Computed values

compound	system	method	remark	total electron-impact ionization cross section at 50 eV [Å²]	total electron-impact ionization cross section at 70 eV [Å²]	total electron-impact ionization cross section at 100 eV [Å²]	total electron-impact ionization cross section at 200 eV [Å²]	total electron-impact ionization cross section at 500 eV [Å²]	total electron-impact ionization cross section at 1000 eV [Å²]
gaseous SiMe2(NC4H8)	name: dimethyl(pyrrolidino)silicon	binary-encounter-Bethe (BEB) theory on Hartree-Fock orbitals with an ωB97M-V threshold	not checked against measurements	20.2	21.2	20.6	16.1	9.37	5.65
gaseous Sc(MeCp)3	name: tris(methylcyclopentadienyl)scandium	binary-encounter-Bethe (BEB) theory on Hartree-Fock orbitals with an ωB97M-V threshold	not checked against measurements; Hartree-Fock's electronic state may differ from DFT's	41.6	43.9	42.6	33.6	19.6	11.9
gaseous SiH2(tBu)	name: (tert-butyl)dihydridosilicon	binary-encounter-Bethe (BEB) theory on Hartree-Fock orbitals with an ωB97M-V threshold	not checked against measurements	14.1	14.8	14.2	11.0	6.29	3.78
gaseous Ti(NH2)3	name: triamidotitanium	binary-encounter-Bethe (BEB) theory on Hartree-Fock orbitals with an ωB97M-V threshold	not checked against measurements; Hartree-Fock's electronic state may differ from DFT's; may be too high, from the shift of the highest orbital	12.8	13.4	12.9	10.3	6.08	3.70
gaseous SnMe3(NEt2)	name: (diethylamido)trimethyltin	binary-encounter-Bethe (BEB) theory on Hartree-Fock orbitals with an ωB97M-V threshold	not checked against measurements	24.5	25.8	25.0	19.6	11.3	6.83
gaseous Hf(O)H	name: hydridooxohafnium	binary-encounter-Bethe (BEB) theory on Hartree-Fock orbitals with an ωB97M-V threshold	not checked against measurements; Hartree-Fock's electronic state may differ from DFT's	6.58	6.76	6.49	5.14	3.04	1.85
gaseous Rh(MeCp)(C4H6)	name: (butadiene)(methylcyclopentadienyl)rhodium	binary-encounter-Bethe (BEB) theory on Hartree-Fock orbitals with an ωB97M-V threshold	not checked against measurements; Hartree-Fock's electronic state may differ from DFT's	26.7	28.2	27.6	22.1	13.0	7.93
gaseous TaCl	name: tantalum monochloride	binary-encounter-Bethe (BEB) theory on Hartree-Fock orbitals with an ωB97M-V threshold	not checked against measurements; its ionization threshold is unsure; Hartree-Fock's electronic state may differ from DFT's; a ground state's spin is unsure	8.54	8.57	8.02	6.09	3.48	2.08
gaseous InMe(PH3)	name: methyl(phosphine)indium	binary-encounter-Bethe (BEB) theory on Hartree-Fock orbitals with an ωB97M-V threshold	not checked against measurements	12.5	12.7	12.0	9.30	5.43	3.30
gaseous TaF3(NH2)	name: amidotrifluorotantalum	binary-encounter-Bethe (BEB) theory on Hartree-Fock orbitals with an ωB97M-V threshold	not checked against measurements; Hartree-Fock's electronic state may differ from DFT's	7.35	8.47	8.91	7.95	5.14	3.24
gaseous La(SH)	name: (sulfanyl)lanthanum	binary-encounter-Bethe (BEB) theory on Hartree-Fock orbitals with an ωB97M-V threshold	not checked against measurements; its ionization threshold is unsure; Hartree-Fock's electronic state may differ from DFT's; spin-contaminated	12.6	12.0	10.8	7.70	4.20	2.47
gaseous NbMe4	name: tetramethylniobium	binary-encounter-Bethe (BEB) theory on Hartree-Fock orbitals with an ωB97M-V threshold	not checked against measurements; Hartree-Fock's electronic state may differ from DFT's	16.8	17.6	16.9	13.3	7.69	4.64
gaseous Rh(CO)(NH3)	name: ammine(carbonyl)rhodium	binary-encounter-Bethe (BEB) theory on Hartree-Fock orbitals with an ωB97M-V threshold	not checked against measurements; Hartree-Fock's electronic state may differ from DFT's	11.0	11.8	11.7	9.71	5.93	3.66
gaseous OsMe2	name: dimethylosmium	binary-encounter-Bethe (BEB) theory on Hartree-Fock orbitals with an ωB97M-V threshold	not checked against measurements; Hartree-Fock's electronic state may differ from DFT's	12.0	12.5	12.0	9.44	5.52	3.34
gaseous Zr(MeCp)2Me	name: methylbis(methylcyclopentadienyl)zirconium	binary-encounter-Bethe (BEB) theory on Hartree-Fock orbitals with an ωB97M-V threshold	not checked against measurements; Hartree-Fock's electronic state may differ from DFT's	33.4	35.1	33.9	26.6	15.5	9.36
gaseous SiH3(iPr-amd)	name: (N,N'-diisopropylacetamidinato)silane	binary-encounter-Bethe (BEB) theory on Hartree-Fock orbitals with an ωB97M-V threshold	not checked against measurements	26.2	27.9	27.3	21.7	12.7	7.67
gaseous SiCl2(NiPr2)	name: dichloro(diisopropylamido)silicon	binary-encounter-Bethe (BEB) theory on Hartree-Fock orbitals with an ωB97M-V threshold	not checked against measurements	24.5	26.1	25.4	20.0	11.7	7.03
gaseous HiPr-amd	name: N,N'-diisopropylacetamidine	binary-encounter-Bethe (BEB) theory on Hartree-Fock orbitals with an ωB97M-V threshold	not checked against measurements	23.0	24.6	24.2	19.3	11.4	6.90
gaseous MoCp(allyl)	name: (allyl)(cyclopentadienyl)molybdenum	binary-encounter-Bethe (BEB) theory on Hartree-Fock orbitals with an ωB97M-V threshold	not checked against measurements; Hartree-Fock's electronic state may differ from DFT's; a ground state's spin is unsure	23.0	24.1	23.3	18.3	10.7	6.47
gaseous Si(NH2)(NMe2)2	name: amidobis(dimethylamido)silicon	binary-encounter-Bethe (BEB) theory on Hartree-Fock orbitals with an ωB97M-V threshold	not checked against measurements	20.0	21.2	20.7	16.4	9.59	5.81
gaseous Sn(SiH3)3	name: tris(silyl)tin	binary-encounter-Bethe (BEB) theory on Hartree-Fock orbitals with an ωB97M-V threshold	not checked against measurements	17.8	17.5	16.0	11.5	6.28	3.69
gaseous Cr(CO)2	name: dicarbonylchromium	binary-encounter-Bethe (BEB) theory on Hartree-Fock orbitals with an ωB97M-V threshold	not checked against measurements; Hartree-Fock's electronic state may differ from DFT's; spin-contaminated	8.43	9.22	9.35	8.02	5.07	3.17
gaseous InH2	name: indium dihydride	binary-encounter-Bethe (BEB) theory on Hartree-Fock orbitals with an ωB97M-V threshold	not checked against measurements	5.31	5.38	5.10	4.05	2.47	1.54
gaseous Zr(OEt)3	name: triethoxozirconium	binary-encounter-Bethe (BEB) theory on Hartree-Fock orbitals with an ωB97M-V threshold	not checked against measurements; Hartree-Fock's electronic state may differ from DFT's	23.0	24.8	24.6	20.0	12.0	7.32
gaseous CoCp(C2H4)2	name: (cyclopentadienyl)bis(ethylene)cobalt	binary-encounter-Bethe (BEB) theory on Hartree-Fock orbitals with an ωB97M-V threshold	not checked against measurements; Hartree-Fock's electronic state may differ from DFT's	22.0	23.7	23.5	19.4	11.8	7.27
gaseous MgBr	name: magnesium monobromide	binary-encounter-Bethe (BEB) theory on Hartree-Fock orbitals with an ωB97M-V threshold	not checked against measurements	7.92	7.59	6.80	4.81	2.59	1.52
gaseous SiF(NH2)2	name: diamidofluorosilicon	binary-encounter-Bethe (BEB) theory on Hartree-Fock orbitals with an ωB97M-V threshold	not checked against measurements	7.79	8.49	8.49	7.02	4.26	2.62
gaseous Fe(CO)4(OH2)	name: aquatetracarbonyliron	binary-encounter-Bethe (BEB) theory on Hartree-Fock orbitals with an ωB97M-V threshold	not checked against measurements; its ionization threshold is unsure; Hartree-Fock's electronic state may differ from DFT's	12.8	14.7	15.5	13.8	8.96	5.67
gaseous Al(MeCp)Me	name: methyl(methylcyclopentadienyl)aluminium	binary-encounter-Bethe (BEB) theory on Hartree-Fock orbitals with an ωB97M-V threshold	not checked against measurements	19.3	19.9	19.0	14.7	8.46	5.09
gaseous HfBr(NMe2)	name: bromo(dimethylamido)hafnium	binary-encounter-Bethe (BEB) theory on Hartree-Fock orbitals with an ωB97M-V threshold	not checked against measurements; Hartree-Fock's electronic state may differ from DFT's; the spin-orbit correction may lower a closed shell slightly too much	16.3	16.7	15.8	12.2	7.00	4.21
gaseous SnH(NMe2)2	name: bis(dimethylamido)hydridotin	binary-encounter-Bethe (BEB) theory on Hartree-Fock orbitals with an ωB97M-V threshold	not checked against measurements; its ionization threshold is unsure	18.9	19.9	19.2	15.0	8.73	5.26
gaseous SiMe2(NCO)	name: (isocyanato)dimethylsilicon	binary-encounter-Bethe (BEB) theory on Hartree-Fock orbitals with an ωB97M-V threshold	not checked against measurements	11.8	12.7	12.5	10.0	5.95	3.62